Computed values

monoclinic Os$_{2}$GaAl$_{3}$ (C2), (100) surface / r²SCAN+rVV10 / work function 4.80 eV